Relaxed structures from a DFT study of an O vacancy holding one H in amorphous In-Hf-Zn oxide (In:Hf:Zn = 3:1:2)

They can include metastable forms and reference structures, such as a clean host or a free molecule. Learned potentials proposed many of the starting structures, and made any amorphous part.

A periodic cell (HHf10In30O84Zn20, charge +1), relaxed in r2SCAN:
145
Lattice="12.2729 0 0 0 12.2729 0 0 0 12.2729" pbc="T T T"
O 8.308 4.187 0.083
O 6.385 2.058 0.239
Hf 8.683 10.599 0.222
Zn 8.341 2.011 0.638
In 1.939 0.595 0.835
In 6.435 4.842 0.785
O 12.112 10.052 0.813
Zn 10.176 6.949 0.903
O 3.229 2.327 0.99
O 2.198 7.895 0.992
Zn 2.904 4.417 1.082
O 9.563 8.78 1.183
Zn 1.786 9.727 1.177
O 10.513 2.622 1.264
Zn 4.34 7.479 1.321
O 5.153 9.287 1.445
O 9.82 11.709 1.592
O 5.124 0.054 1.726
O 6.277 6.695 1.657
O 4.739 4.239 1.845
In 7.513 8.365 1.829
In 12.225 3.746 1.926
O 10.726 5.393 1.932
O 7.483 10.694 1.901
Zn 11.11 0.849 2.039
In 5.168 2.128 1.989
Zn 9.249 4.079 2.011
O 0.647 1.545 2.125
O 2.318 11.257 2.122
O 1.581 4.912 2.423
In 10.961 9.689 2.509
O 8.038 1.66 2.55
In 1.443 6.978 2.75
O 7.433 4.376 2.816
Hf 5.52 10.703 2.775
O 3.612 6.736 2.992
O 11.735 7.818 3.119
O 8.749 7.068 3.238
Hf 8.551 12.13 3.292
Zn 4.096 4.894 3.547
Zn 1.556 2.03 3.728
O 6.374 8.544 3.771
O 10.473 0.577 3.939
In 10.543 6.11 3.942
In 6.985 6.283 3.859
O 5.702 2.391 3.991
O 9.424 10.207 3.962
O 0.016 3.264 4.08
O 3.035 3.392 4.248
O 12.237 10.249 4.229
In 2.048 10.765 4.157
Hf 7.662 2.934 4.346
O 9.565 3.877 4.325
O 1.978 8.521 4.286
O 4.157 10.259 4.286
O 6.904 11.349 4.257
In 4.176 8.029 4.499
O 2.455 0.646 4.714
O 0.449 6.186 4.712
O 5.26 5.831 4.847
O 8.27 1.169 5.189
In 10.8 2.315 5.224
In 1.441 4.486 5.224
In 7.809 9.325 5.178
In 4.161 1.932 5.285
Hf 0.138 8.236 5.353
In 10.764 11.201 5.413
O 10.555 7.265 5.72
O 7.178 3.889 6.131
O 7.552 7.439 6.183
O 5.058 0.328 6.253
O 11.698 0.55 6.404
In 7.177 12.028 6.366
O 1.169 2.794 6.464
O 4.201 8.329 6.548
In 4.259 10.517 6.498
O 8.963 10.728 6.542
O 2.083 10.826 6.452
In 1.498 0.633 6.64
O 2.967 5.211 6.647
O 6.339 10.032 6.641
In 5.274 4.815 6.663
O 11.551 9.724 6.806
O 1.166 7.862 6.999
O 10.191 2.761 7.244
O 4.475 2.949 7.191
In 9.227 6.891 7.244
Zn 6.082 8.108 7.502
Zn 8.417 3.603 7.59
In 2.954 7.068 7.764
In 2.383 3.571 7.987
Zn 10.947 1.095 8.121
O 5.309 6.288 8.082
In 1.034 9.683 8.113
O 2.642 1.306 8.222
In 4.784 1.016 8.271
In 10.022 10.073 8.301
O 6.907 0.132 8.444
Zn 11.231 3.958 8.421
O 9.405 5.208 8.402
O 4.305 11.198 8.487
O 0.645 4.752 8.609
O 9.374 8.171 8.901
O 9.956 12.009 9.02
Zn 6.105 10.66 9.229
O 2.623 8.763 9.268
O 6.383 8.783 9.325
O 1.086 11.393 9.426
O 11.995 1.931 9.514
O 8.033 3.08 9.49
O 2.935 6.145 9.635
O 11.65 9.433 9.666
In 8.344 0.813 9.798
Zn 1.445 1.086 9.784
O 2.359 3.338 10.064
O 5.275 1.587 10.175
In 5.08 6.091 10.151
Zn 11.029 7.663 10.19
In 3.127 10.841 10.175
Zn 7.854 7.915 10.273
O 7.222 6.045 10.435
O 10.866 4.135 10.52
Hf 8.964 4.957 10.53
Hf 0.991 4.847 10.639
Zn 6.533 3.005 10.655
O 0.438 6.863 10.723
O 5.042 10.889 11.044
Hf 2.31 7.599 11.13
O 2.764 0.536 11.185
Hf 12.205 10.738 11.195
In 3.781 2.525 11.252
O 5.203 4.297 11.286
O 9.775 6.671 11.3
H 10.216 10.569 11.269
O 9.419 1.603 11.381
Hf 11.297 2.252 11.403
O 7.64 11.81 11.351
O 4.428 7.569 11.547
O 1.807 9.777 11.455
Zn 5.561 9.175 11.685
O 12.259 0.41 11.856
Zn 5.801 0.135 11.98
O 2.354 5.58 11.961
O 7.508 8.973 11.954
O 0.526 3.469 12.141

A periodic cell (HHf10In30O84Zn20, charge +1), relaxed in HSE06:
145
Lattice="12.2729 0 0 0 12.2729 0 0 0 12.2729" pbc="T T T"
O 8.28 4.173 0.079
O 6.36 2.025 0.227
Hf 8.703 10.588 0.236
Zn 8.324 2.033 0.628
In 1.92 0.608 0.831
In 6.431 4.829 0.795
O 12.093 10.033 0.799
Zn 10.159 6.933 0.862
O 3.234 2.32 0.966
O 2.217 7.902 1.005
Zn 2.904 4.414 1.077
O 9.558 8.763 1.21
Zn 1.764 9.731 1.174
O 10.517 2.637 1.266
Zn 4.346 7.493 1.324
O 5.199 9.277 1.447
O 9.839 11.692 1.615
O 5.126 0.037 1.746
O 6.299 6.684 1.656
O 4.738 4.226 1.845
In 7.502 8.373 1.835
In 12.218 3.766 1.919
O 7.496 10.691 1.907
In 5.155 2.113 1.971
O 10.703 5.409 1.959
Zn 11.102 0.872 2.058
O 0.649 1.578 2.119
Zn 9.261 4.044 2.11
O 2.271 11.273 2.12
O 1.568 4.932 2.392
O 8.038 1.642 2.545
In 10.961 9.703 2.511
O 7.408 4.363 2.829
In 1.471 6.984 2.759
Hf 5.538 10.69 2.79
O 3.63 6.747 3.013
O 11.765 7.852 3.123
O 8.723 7.084 3.282
Hf 8.553 12.118 3.304
Zn 4.106 4.891 3.551
Zn 1.552 2.062 3.729
In 6.96 6.264 3.817
O 6.367 8.537 3.784
In 10.56 6.216 3.91
O 10.465 0.58 3.956
O 5.67 2.358 3.965
O 9.433 10.202 3.974
O 0.007 3.291 4.082
O 12.244 10.264 4.234
In 2.053 10.783 4.154
O 3.023 3.413 4.263
O 9.528 3.782 4.29
O 1.991 8.542 4.28
O 4.153 10.263 4.284
O 6.911 11.318 4.262
Hf 7.631 2.898 4.354
In 4.18 8.045 4.509
O 2.447 0.663 4.711
O 0.484 6.21 4.697
O 5.279 5.812 4.857
O 8.229 1.134 5.187
In 10.806 2.319 5.214
In 1.433 4.5 5.239
In 7.803 9.323 5.185
In 4.15 1.932 5.277
Hf 0.17 8.255 5.353
In 10.766 11.198 5.418
O 10.593 7.254 5.732
O 7.157 3.853 6.139
O 7.58 7.48 6.23
O 5.05 0.331 6.251
O 11.705 0.548 6.397
O 2.091 10.839 6.444
In 7.17 12.012 6.379
O 1.169 2.802 6.453
O 4.204 8.331 6.549
In 4.256 10.521 6.503
O 8.967 10.716 6.54
In 1.495 0.639 6.624
O 6.326 10.043 6.64
In 5.269 4.808 6.669
O 2.954 5.214 6.664
O 11.568 9.735 6.811
O 1.19 7.883 7.001
O 10.202 2.766 7.223
O 4.453 2.949 7.164
In 9.252 6.902 7.244
Zn 6.09 8.105 7.517
Zn 8.421 3.594 7.587
In 2.961 7.07 7.766
In 2.371 3.564 7.978
Zn 10.946 1.104 8.112
O 5.295 6.27 8.089
In 1.046 9.689 8.117
O 2.625 1.307 8.206
In 4.767 1.017 8.252
In 10.037 10.077 8.294
O 6.908 0.135 8.446
Zn 11.216 3.965 8.437
O 9.393 5.214 8.387
O 4.292 11.208 8.487
O 0.644 4.74 8.617
O 9.398 8.182 8.889
O 9.936 12.012 8.989
Zn 6.093 10.671 9.224
O 2.625 8.775 9.273
O 6.396 8.796 9.333
O 1.098 11.382 9.43
O 11.993 1.916 9.524
O 8.03 3.071 9.494
O 2.936 6.166 9.634
O 11.655 9.442 9.666
In 8.343 0.788 9.811
Zn 1.443 1.072 9.778
O 5.255 1.617 10.128
O 2.389 3.351 10.052
In 5.073 6.078 10.157
Zn 11.045 7.656 10.178
In 3.13 10.845 10.181
Zn 7.867 7.91 10.263
O 7.212 6.045 10.414
O 10.817 4.101 10.501
Hf 8.935 4.936 10.517
Hf 1.034 4.858 10.633
Zn 6.52 2.998 10.651
O 0.453 6.863 10.734
O 5.036 10.882 11.044
Hf 2.323 7.608 11.132
O 2.757 0.532 11.19
In 3.784 2.506 11.237
Hf 12.215 10.738 11.194
O 5.207 4.3 11.297
O 9.773 6.656 11.272
H 10.217 10.582 11.254
O 9.418 1.582 11.384
Hf 11.285 2.26 11.402
O 7.65 11.79 11.364
O 4.439 7.568 11.542
O 1.814 9.783 11.459
Zn 5.588 9.165 11.664
O 12.265 0.41 11.861
Zn 5.816 0.089 12.022
O 2.387 5.59 11.951
O 7.533 8.967 11.961
O 0.505 3.504 12.125

A periodic cell (HHf10In30O84Zn20, net moment 1 μB), relaxed in r2SCAN:
145
Lattice="12.2729 0 0 0 12.2729 0 0 0 12.2729" pbc="T T T"
O 8.405 4.378 0.061
O 6.408 2.513 0.38
Zn 8.2 1.683 0.591
In 6.434 4.759 0.74
In 1.988 0.596 0.877
Zn 10.185 6.927 0.888
O 0.015 10.089 0.936
O 3.214 2.368 0.996
O 2.2 7.84 0.987
Zn 2.866 4.467 1.085
O 9.614 8.796 1.117
Zn 1.972 9.701 1.229
O 10.549 2.563 1.254
Zn 4.369 7.437 1.323
O 5.008 9.327 1.422
O 6.322 6.699 1.575
O 9.825 11.624 1.605
O 5.154 0.125 1.661
In 7.591 8.394 1.789
Zn 9.23 3.992 1.853
O 4.684 4.33 1.851
O 10.714 5.358 1.929
O 7.483 10.612 1.873
Zn 11.128 0.781 2.01
In 5.124 2.206 2.021
In 12.217 3.712 1.957
O 0.666 1.51 2.17
O 2.447 11.265 2.166
O 1.558 4.912 2.446
In 10.95 9.708 2.494
O 8.062 1.611 2.553
Hf 5.516 10.725 2.708
O 7.435 4.341 2.777
In 1.423 6.985 2.759
O 3.601 6.754 3.003
O 11.714 7.821 3.123
O 8.728 7.087 3.221
Hf 8.567 12.069 3.26
Zn 4.038 4.91 3.574
In 6.934 6.257 3.706
O 6.327 8.536 3.723
Zn 1.533 2.001 3.791
O 10.5 0.513 3.94
In 10.509 6.085 3.911
O 5.69 2.385 4.012
O 0.001 3.24 4.12
O 9.407 10.175 4.063
In 2.041 10.767 4.188
O 6.898 11.348 4.239
Hf 7.675 2.927 4.312
O 3.027 3.373 4.263
O 9.555 3.873 4.327
O 1.972 8.541 4.281
O 12.217 10.238 4.287
O 4.179 10.295 4.29
In 4.185 8.071 4.474
O 0.462 6.19 4.708
O 2.443 0.63 4.776
O 5.279 5.823 4.819
In 7.741 9.329 5.141
O 8.309 1.177 5.18
In 10.739 2.269 5.196
In 1.425 4.478 5.243
In 4.149 1.931 5.33
Hf 0.116 8.229 5.353
In 10.755 11.181 5.499
O 10.557 7.24 5.68
O 7.178 3.853 6.115
O 7.558 7.488 6.188
O 5.077 0.349 6.282
In 7.196 12.082 6.369
O 11.656 0.542 6.51
O 1.23 2.769 6.48
O 4.212 8.356 6.527
In 4.277 10.543 6.493
O 2.073 10.82 6.489
In 5.296 4.792 6.623
O 2.975 5.202 6.625
In 1.472 0.619 6.71
O 6.386 10.072 6.658
O 9.012 10.908 6.726
O 11.487 9.685 6.901
O 1.159 7.862 6.993
O 10.185 2.804 7.201
In 9.235 6.892 7.201
O 4.494 2.949 7.252
Zn 6.079 8.081 7.462
Zn 8.39 3.605 7.605
In 2.963 7.073 7.735
In 2.42 3.575 8
O 5.304 6.276 8.008
Zn 10.769 1.168 8.148
In 0.99 9.674 8.138
In 4.819 1.005 8.347
O 2.68 1.282 8.259
Zn 11.2 4.074 8.328
O 9.469 5.206 8.329
O 6.896 0.211 8.463
In 9.904 10.074 8.468
O 4.375 11.18 8.48
O 0.658 4.738 8.568
O 9.427 8.081 8.887
O 2.608 8.752 9.25
Zn 6.236 10.593 9.177
O 6.303 8.679 9.305
O 11.947 1.74 9.537
O 8.023 3.209 9.505
O 1.156 11.363 9.472
O 2.979 6.142 9.599
In 8.428 0.642 9.827
Zn 1.484 1.063 9.826
O 11.598 9.535 9.78
O 8.664 10.764 10.045
O 2.268 3.281 10.07
In 5.147 6.154 10.08
In 3.187 10.792 10.144
Zn 11.039 7.692 10.178
Zn 7.878 7.958 10.218
O 5.283 1.538 10.33
O 7.276 6.077 10.327
O 10.946 4.133 10.463
Hf 8.981 4.981 10.504
Zn 6.549 3.008 10.643
Hf 0.912 4.842 10.615
O 0.45 6.877 10.652
O 5.128 10.831 10.97
Hf 2.334 7.559 11.116
O 2.833 0.507 11.228
O 5.173 4.342 11.171
O 9.433 1.661 11.332
In 3.766 2.62 11.264
O 9.835 6.682 11.288
Hf 0.073 10.741 11.31
Hf 11.315 2.253 11.406
O 4.436 7.532 11.549
O 1.932 9.738 11.497
H 10.46 10.789 11.594
Zn 5.547 9.134 11.699
O 0.054 0.425 11.917
O 2.305 5.556 11.918
O 7.496 8.976 11.925
O 7.562 12.27 11.872
Zn 5.612 0.129 11.956
O 0.514 3.484 12.163
Hf 8.683 10.634 12.248

A periodic cell (HHf10In30O84Zn20, net moment 1 μB), relaxed in HSE06:
145
Lattice="12.2729 0 0 0 12.2729 0 0 0 12.2729" pbc="T T T"
Hf 8.694 10.588 0.023
O 8.397 4.416 0.066
O 6.407 2.501 0.371
Zn 8.176 1.642 0.596
In 6.421 4.737 0.712
Zn 10.192 6.923 0.822
In 1.956 0.609 0.871
O 0.009 10.048 0.928
O 3.214 2.357 0.97
O 2.206 7.826 0.986
Zn 2.856 4.465 1.062
O 9.603 8.77 1.171
Zn 1.967 9.696 1.22
O 10.542 2.563 1.26
Zn 4.355 7.441 1.324
O 5.001 9.326 1.415
O 6.319 6.671 1.564
O 5.156 0.119 1.651
O 9.848 11.573 1.688
O 4.676 4.322 1.828
In 7.564 8.365 1.785
Zn 9.22 3.99 1.856
O 10.687 5.386 1.94
O 7.491 10.568 1.906
In 5.112 2.198 1.992
In 12.2 3.714 1.954
Zn 11.11 0.801 2.062
O 0.663 1.528 2.183
O 2.404 11.28 2.157
O 1.532 4.919 2.393
In 10.957 9.728 2.506
O 8.062 1.573 2.553
Hf 5.513 10.725 2.701
O 7.417 4.318 2.767
In 1.431 6.978 2.752
O 3.597 6.753 3.021
O 11.716 7.847 3.143
O 8.656 7.133 3.312
Hf 8.553 12.054 3.318
Zn 4.047 4.901 3.559
In 6.886 6.202 3.656
O 6.248 8.498 3.698
Zn 1.557 2.044 3.788
In 10.485 6.164 3.874
O 10.483 0.532 3.983
O 5.668 2.371 3.972
O 0.014 3.277 4.124
O 1.974 8.585 4.243
O 9.376 10.194 4.219
In 2.041 10.799 4.183
O 6.865 11.319 4.234
Hf 7.664 2.895 4.302
O 3.032 3.395 4.28
O 9.534 3.813 4.289
O 4.174 10.312 4.288
O 12.208 10.266 4.283
In 4.148 8.094 4.467
O 0.54 6.222 4.682
O 2.473 0.659 4.766
O 5.286 5.782 4.82
In 7.661 9.257 5.05
O 8.242 1.133 5.159
In 10.769 2.298 5.186
In 4.174 1.933 5.324
In 1.444 4.503 5.259
Hf 0.141 8.239 5.335
In 10.787 11.213 5.549
O 10.613 7.183 5.682
O 7.167 3.821 6.103
O 7.588 7.509 6.215
O 5.114 0.357 6.297
In 7.25 12.069 6.431
O 11.73 0.58 6.488
O 1.267 2.798 6.472
O 4.257 8.378 6.512
In 4.324 10.561 6.469
O 2.101 10.845 6.466
In 5.303 4.781 6.626
O 6.48 10.089 6.638
In 1.515 0.647 6.691
O 2.982 5.218 6.652
O 11.499 9.661 6.887
O 1.213 7.892 6.962
O 9.224 11.317 7.007
O 10.183 2.799 7.174
O 4.489 2.944 7.238
In 9.271 6.902 7.184
Zn 6.115 8.058 7.475
Zn 8.395 3.615 7.592
In 2.995 7.099 7.726
In 2.422 3.592 8.002
O 5.329 6.258 8.006
Zn 10.739 1.139 8.1
In 1.015 9.691 8.105
In 4.81 0.994 8.342
O 2.68 1.288 8.265
Zn 11.182 4.06 8.335
O 9.48 5.224 8.309
O 6.877 0.18 8.521
In 9.945 10.073 8.513
O 4.356 11.171 8.46
O 0.646 4.721 8.577
O 9.446 8.091 8.854
O 2.599 8.767 9.238
Zn 6.19 10.589 9.19
O 6.321 8.691 9.298
O 11.897 1.706 9.541
O 7.976 3.324 9.493
O 1.154 11.349 9.46
O 3.018 6.18 9.578
Zn 1.45 1.055 9.809
O 11.61 9.536 9.786
In 8.461 0.521 9.851
O 2.265 3.291 10.061
In 5.151 6.138 10.079
Zn 11.06 7.678 10.142
O 8.71 10.69 10.121
In 3.168 10.795 10.134
Zn 7.895 7.972 10.215
O 5.254 1.526 10.325
O 7.261 6.106 10.343
O 10.918 4.123 10.461
Hf 8.944 4.979 10.483
Zn 6.537 2.975 10.626
Hf 0.885 4.824 10.615
O 0.458 6.861 10.641
O 5.095 10.816 10.966
Hf 2.342 7.545 11.1
O 2.792 0.504 11.225
In 3.746 2.604 11.242
O 5.164 4.326 11.161
O 9.825 6.707 11.244
O 9.383 1.673 11.316
Hf 0.081 10.73 11.317
Hf 11.275 2.243 11.4
O 4.437 7.519 11.544
O 1.936 9.731 11.492
H 10.473 10.779 11.65
Zn 5.543 9.125 11.699
Zn 5.615 0.104 11.949
O 0.032 0.415 11.927
O 2.301 5.543 11.882
O 7.569 12.217 11.902
O 7.491 8.954 11.952
O 0.479 3.472 12.154

A periodic cell (HHf10In30O84Zn20, charge -1), relaxed in r2SCAN:
145
Lattice="12.2729 0 0 0 12.2729 0 0 0 12.2729" pbc="T T T"
O 8.414 4.536 0.004
Hf 8.635 10.376 0.152
O 6.492 2.461 0.367
Zn 8.284 1.619 0.566
In 1.922 0.624 0.8
In 6.451 4.772 0.784
Zn 10.151 6.843 0.765
O 12.161 9.996 0.801
O 3.24 2.321 0.976
O 2.163 7.835 0.992
O 10.441 2.524 1.174
Zn 2.879 4.409 1.165
O 9.537 8.65 1.22
Zn 1.868 9.7 1.194
Zn 4.316 7.373 1.347
O 6.165 6.67 1.493
O 4.794 9.333 1.593
O 9.843 11.534 1.617
O 5.201 0.077 1.683
Zn 9.2 4.049 1.77
In 12.165 3.665 1.915
O 4.715 4.223 1.861
O 10.709 5.36 1.891
Zn 11.103 0.75 1.97
In 5.17 2.141 2.013
In 7.514 8.127 2.018
O 7.492 10.559 1.971
O 0.625 1.533 2.131
O 2.271 11.292 2.115
O 1.499 4.864 2.426
In 10.969 9.652 2.484
O 8.08 1.531 2.561
O 7.483 4.321 2.78
In 1.438 6.949 2.765
Hf 5.558 10.684 2.799
O 3.565 6.674 3.037
O 11.751 7.798 3.131
Hf 8.594 11.973 3.269
O 8.703 6.947 3.398
Zn 4.234 4.904 3.575
Zn 1.556 1.989 3.742
O 6.332 8.674 3.776
O 10.474 0.516 3.918
In 10.604 6.062 3.928
O 5.745 2.343 4.024
O 9.452 10.118 4.018
O 0.018 3.216 4.093
Hf 7.742 2.837 4.209
O 3.11 3.373 4.237
O 12.239 10.252 4.224
In 2.06 10.756 4.152
O 9.593 3.868 4.338
O 2.007 8.542 4.261
O 4.176 10.331 4.332
O 6.937 11.384 4.318
In 4.248 8.039 4.44
In 7.338 5.96 4.521
O 2.487 0.636 4.729
O 0.499 6.163 4.706
O 5.308 5.898 4.866
In 10.766 2.274 5.219
In 1.492 4.455 5.173
In 7.801 9.338 5.216
O 8.343 1.247 5.322
In 4.189 1.895 5.325
Hf 0.144 8.25 5.346
In 10.785 11.188 5.474
O 10.613 7.258 5.675
O 7.258 4.167 5.92
O 7.637 7.406 6.197
O 5.12 0.333 6.335
O 11.715 0.598 6.394
O 1.284 2.769 6.438
In 7.234 12.059 6.428
O 4.208 8.326 6.505
In 4.284 10.509 6.511
O 2.097 10.833 6.473
In 5.218 4.781 6.641
O 2.98 5.177 6.64
O 8.966 10.774 6.557
In 1.517 0.623 6.669
O 6.372 10.02 6.718
O 11.581 9.711 6.804
O 1.178 7.852 6.997
O 4.559 2.908 7.236
O 10.231 2.874 7.234
In 9.443 7.337 7.418
Zn 6.08 8.01 7.434
Zn 8.495 3.867 7.468
In 2.969 7.067 7.751
In 2.419 3.553 7.995
O 5.275 6.247 8.017
Zn 10.92 1.213 8.117
In 1.004 9.693 8.111
O 2.709 1.285 8.238
Zn 11.223 4.189 8.348
O 9.578 5.431 8.268
In 4.854 0.972 8.386
In 9.846 9.936 8.421
O 4.328 11.173 8.505
O 6.945 0.057 8.555
O 0.717 4.746 8.615
O 10.181 11.952 8.94
Zn 6.119 10.47 9.184
O 7.892 3.615 9.331
O 6.112 8.569 9.294
O 2.585 8.762 9.258
O 12.057 1.934 9.521
O 1.116 11.386 9.453
O 2.995 6.173 9.634
O 11.614 9.435 9.721
Zn 1.503 1.101 9.816
In 8.474 0.126 9.988
O 2.391 3.286 10.07
In 5.189 6.245 10.107
O 8.444 10.12 10.209
In 3.143 10.811 10.175
O 5.366 1.533 10.345
O 7.297 6.288 10.312
Zn 11.21 7.704 10.306
Hf 8.917 5.093 10.378
Zn 7.699 8.18 10.384
O 10.862 4.202 10.462
Zn 6.689 2.982 10.618
Hf 1.018 4.792 10.658
O 0.498 6.787 10.788
O 5.098 10.829 11.019
O 9.268 1.732 11.101
O 9.778 6.887 11.144
Hf 2.354 7.582 11.129
O 2.825 0.524 11.192
O 5.286 4.37 11.163
Hf 12.229 10.774 11.222
Hf 11.189 2.305 11.298
In 3.89 2.682 11.283
O 1.86 9.762 11.477
H 10.309 10.828 11.5
O 4.39 7.591 11.573
O 12.212 0.443 11.88
Zn 5.678 0.119 11.978
O 2.408 5.488 11.955
Zn 5.399 9.218 11.963
O 7.649 12.108 11.956
O 0.457 3.438 12.122
O 7.286 8.856 12.227

A periodic cell (HHf10In30O84Zn20, charge -1), relaxed in HSE06:
145
Lattice="12.2729 0 0 0 12.2729 0 0 0 12.2729" pbc="T T T"
Hf 8.68 10.352 0.191
O 6.337 2.182 0.273
Zn 8.239 1.557 0.53
In 1.912 0.633 0.794
In 6.429 4.809 0.795
Zn 10.196 6.861 0.778
O 12.116 9.938 0.768
O 3.242 2.318 0.966
O 2.176 7.857 1.011
O 10.476 2.539 1.144
Zn 2.902 4.387 1.18
Zn 1.818 9.712 1.202
Zn 4.305 7.405 1.349
O 9.53 8.627 1.271
O 6.152 6.687 1.495
O 4.815 9.339 1.608
Zn 9.195 4.032 1.678
O 9.875 11.522 1.66
O 5.156 0.051 1.779
In 12.173 3.686 1.878
O 4.744 4.193 1.874
O 10.686 5.346 1.892
Zn 11.104 0.779 1.99
In 5.158 2.116 2.025
In 7.505 8.119 2.042
O 7.512 10.565 1.998
O 0.633 1.58 2.108
O 2.181 11.309 2.127
O 1.489 4.884 2.383
O 8.093 1.516 2.523
In 10.973 9.651 2.504
O 7.499 4.258 2.695
In 1.451 6.948 2.769
Hf 5.582 10.668 2.833
O 3.573 6.682 3.057
O 11.753 7.785 3.12
Hf 8.604 11.981 3.299
O 8.672 6.894 3.414
Zn 4.264 4.912 3.577
Zn 1.56 2.025 3.726
O 6.344 8.656 3.805
O 10.481 0.537 3.938
In 10.595 6.057 3.916
O 5.745 2.362 4.013
O 9.461 10.119 4.037
O 0.015 3.246 4.076
Hf 7.754 2.85 4.172
O 3.103 3.401 4.24
O 12.238 10.246 4.229
In 2.058 10.759 4.156
O 2.001 8.547 4.256
O 4.164 10.313 4.34
O 6.949 11.364 4.34
O 9.582 3.866 4.367
In 4.239 8.045 4.455
In 7.342 5.998 4.619
O 2.487 0.661 4.717
O 0.519 6.166 4.694
O 5.312 5.9 4.896
In 10.792 2.296 5.217
In 1.49 4.464 5.182
In 7.797 9.363 5.236
O 8.301 1.226 5.272
In 4.195 1.902 5.292
Hf 0.155 8.241 5.341
In 10.788 11.181 5.485
O 10.627 7.236 5.661
O 7.25 4.19 5.902
O 7.65 7.44 6.232
O 5.119 0.339 6.318
O 11.721 0.593 6.382
O 1.251 2.787 6.424
In 7.237 12.058 6.438
O 4.197 8.322 6.513
In 4.278 10.51 6.509
O 2.1 10.849 6.455
In 1.511 0.635 6.635
O 8.968 10.769 6.559
In 5.192 4.794 6.665
O 2.96 5.182 6.671
O 6.35 10.035 6.703
O 11.6 9.71 6.802
O 1.188 7.863 7
O 4.528 2.914 7.172
O 10.242 2.869 7.221
Zn 8.515 3.869 7.441
In 9.479 7.342 7.406
Zn 6.066 8.027 7.46
In 2.959 7.072 7.767
In 2.389 3.534 7.984
Zn 10.926 1.201 8.111
O 5.251 6.246 8.056
In 1.013 9.699 8.11
O 2.668 1.295 8.21
In 4.815 0.989 8.324
O 9.567 5.453 8.26
Zn 11.213 4.168 8.406
In 9.872 9.909 8.425
O 4.292 11.199 8.493
O 6.973 0.017 8.558
O 0.719 4.727 8.66
O 10.187 11.925 8.909
Zn 6.081 10.527 9.172
O 7.836 3.661 9.271
O 6.113 8.643 9.286
O 2.582 8.78 9.267
O 12.058 1.921 9.521
O 1.126 11.368 9.457
O 2.969 6.191 9.654
O 11.628 9.409 9.739
Zn 1.494 1.083 9.815
In 8.503 0.043 9.994
O 2.496 3.31 10.057
In 5.159 6.213 10.148
O 5.353 1.6 10.186
O 8.551 10.054 10.249
In 3.152 10.842 10.188
Hf 8.86 5.105 10.341
O 7.256 6.331 10.342
Zn 11.238 7.669 10.332
O 10.693 4.106 10.414
Zn 7.662 8.219 10.39
Zn 6.689 2.979 10.586
Hf 1.194 4.832 10.664
O 0.542 6.787 10.844
O 5.093 10.892 11.043
O 9.263 1.66 11.099
Hf 2.376 7.641 11.147
O 2.83 0.543 11.193
O 5.309 4.359 11.217
O 9.816 6.816 11.17
Hf 12.229 10.773 11.219
Hf 11.163 2.327 11.28
In 3.941 2.616 11.285
O 1.883 9.793 11.493
H 10.312 10.941 11.505
O 4.405 7.638 11.553
O 12.257 0.436 11.876
O 7.67 12.028 11.946
O 2.54 5.524 11.979
Zn 5.418 9.268 11.977
Zn 5.722 0.145 12.052
O 0.436 3.525 12.059
O 8.293 4.394 12.199
O 7.295 8.867 12.26
